Calculated properties

KNa3Ca4B4O12 (R3) / a learned potential, harmonic, on a structure that the potential relaxed and DFT didn't / frequency of the softest zone-centre optic mode with a machine-learning interatomic potential (negative when imaginary) 71 cm^-1 / MLIP highest zone-center phonon frequency without the non-analytical correction 1285 cm^-1 / lowest vibrational wavenumber among modes that double the unit cell (machine-learned force field, negative when imaginary) 53 cm^-1 / largest imaginary phonon frequency from a machine-learning potential (given as negative, 0 if none) 0 cm^-1 / upper limit of the phonon spectrum predicted by an ML potential 1332 cm^-1 / MLIP-predicted mean phonon wavenumber 452 cm^-1
rhombohedral Hf$_{2}$ReTa$_{3}$ (R$\bar{3}$m) / a learned potential, harmonic, on a structure that the potential relaxed and DFT didn't / frequency of the softest zone-centre optic mode with a machine-learning interatomic potential (negative when imaginary) 97 cm^-1 / MLIP highest zone-center phonon frequency without the non-analytical correction 249 cm^-1 / lowest vibrational wavenumber among modes that double the unit cell (machine-learned force field, negative when imaginary) 69 cm^-1 / largest imaginary phonon frequency from a machine-learning potential (given as negative, 0 if none) 0 cm^-1 / upper limit of the phonon spectrum predicted by an ML potential 249 cm^-1 / MLIP-predicted mean phonon wavenumber 128 cm^-1
orthorhombic H$_{2}$NiTa (Cmcm), element: H / a learned potential, harmonic, on a structure that the potential relaxed and DFT didn't / frequency of the softest zone-centre optic mode with a machine-learning interatomic potential (negative when imaginary) 91 cm^-1 / MLIP highest zone-center phonon frequency without the non-analytical correction 1450 cm^-1 / lowest vibrational wavenumber among modes that double the unit cell (machine-learned force field, negative when imaginary) 27 cm^-1 / largest imaginary phonon frequency from a machine-learning potential (given as negative, 0 if none) 0 cm^-1 / upper limit of the phonon spectrum predicted by an ML potential 1484 cm^-1 / MLIP-predicted mean phonon wavenumber 733 cm^-1
orthorhombic Ba$_{2}$Ge$_{3}$Zn (Imm2) / PET-OMAD, harmonic (on a structure that the potential relaxed and DFT didn't) / frequency of the softest zone-centre optic mode with a machine-learning interatomic potential (negative when imaginary) -37 cm^-1 / MLIP highest zone-center phonon frequency without the non-analytical correction 238 cm^-1 / lowest vibrational wavenumber among modes that double the unit cell (machine-learned force field, negative when imaginary) -39 cm^-1 / largest imaginary phonon frequency from a machine-learning potential (given as negative, 0 if none) -39 cm^-1 / upper limit of the phonon spectrum predicted by an ML potential 238 cm^-1